Simulation summary

| compound | symmetry | system | functional | remark | result |
|---|---|---|---|---|---|
| UAuSb2 | P4/nmm | +3% biaxial strain in the (001) plane, other dimensions held | DFT (r2SCAN) | - | density of states within about 0.4 eV of the Fermi level 0.802 states/eV per atom; largest spin moment on one atom 2.508 μB |
| MgMnCu4Al2 | P4/mmm | on the lattice of MgMnCu4Zn2 | DFT (r2SCAN) | - | density of states within about 0.4 eV of the Fermi level 0.291 states/eV per atom; largest spin moment on one atom 3.816 μB |
| AsNiO3 | Pnma | - | DFT (PBEsol) | not the ground state | density of states within about 0.4 eV of the Fermi level 0.371 states/eV per atom; spin polarisation near the Fermi level -7.62 %; largest spin moment on one atom 0.797 μB |
| Bi2SbSe4 | Imma | - | DFT (r2SCAN) | - | density of states within about 0.4 eV of the Fermi level 0.338 states/eV per atom |
| Ni9AuPb2 | P4/mmm | - | DFT (r2SCAN) | - | density of states within about 0.4 eV of the Fermi level 1.003 states/eV per atom; spin polarisation near the Fermi level -47.38 %; largest spin moment on one atom 0.686 μB |
| Nb2SnMoSe8 | Pmm2 | - | r2SCAN+D3(BJ) | - | density of states within about 0.4 eV of the Fermi level 0.583 states/eV per atom |
| ordered ReS1.5Se0.5 | R3m | - | rVV10 | - | density of states within about 0.4 eV of the Fermi level 0.938 states/eV per atom |
| Au7Ag2In2 | C2/m | - | MVS | - | density of states within about 0.4 eV of the Fermi level 0.274 states/eV per atom |
| HfNi6Ge6 | P6/mmm | - | r2SCAN+SOC | - | density of states within about 0.4 eV of the Fermi level 0.548 states/eV per atom |
| FeAlO4 | P2_1/c | - | DFT (r2SCAN) | not the ground state | density of states within about 0.4 eV of the Fermi level 0.128 states/eV per atom; spin polarisation near the Fermi level -66.21 %; largest spin moment on one atom 2.282 μB |
| Y4SnPTe2 | P2/m | P2/m order with 46% unlike pairs | MVS | - | density of states within about 0.4 eV of the Fermi level 0.283 states/eV per atom |
| MnPd2Al4 | R-3m | spins alternating (0001) planes | HISS | - | density of states within about 0.4 eV of the Fermi level 0.200 states/eV per atom; largest spin moment on one atom 4.085 μB |